WMo₂Se₂Te₄ in P6̄m2, neutral point defect Mo_W, 36-atom simulation cell, with respect to the elemental phases by DFT-PBEsol (remark: doubtful: it includes the strain energy of another functional's geometry) => defect formation energy -0.4 eV